We ran r2SCAN on Mo3ScCo8 intermetallic in P1 (dopants close together) (remark: doubtful: the cells may be in different spin or electronic states, so their differences needn't come from the stated change) and found that its pair interaction energy (negative = attractive) is -1.954 eV.